First-principles data

B4PAsSb2 [I-42m]; PBEsol; calculated band gap 0.62 eV
Ta3W3Al2 [R32]; WC; calculated band gap 0.00 eV
HfSnS4 [I-4]; r2SCAN+rVV10; calculated band gap 1.86 eV
TlBr [Fm-3m], keeping the TlCl lattice; GW (G0W0@PBE); calculated band gap 2.41 eV; vs experiment: unstrained TlBr (cubic, Pm-3m): band gap = 2.68 eV (298 K)
cubic RuSe2, under an applied pressure of 1.5 GPa; LDA (remark: doubtful: the gap is so narrow that the bands may be crossed or inverted); calculated band gap 0.14 eV; vs experiment: RuSe2 (Pa-3) at ambient pressure: band gap = 0.9 eV
C49-TiSi2; r²SCAN; calculated band gap 0.00 eV; vs experiment: band gap = 0 eV (C49, metallic, no gap)
ZnO; HSE06@PBE; calculated band gap 2.57 eV; vs experiment: band gap = 3.25 eV
ZrScN2 [Pmmn], 2 + 2 superlattice; r²SCAN; calculated band gap 0.00 eV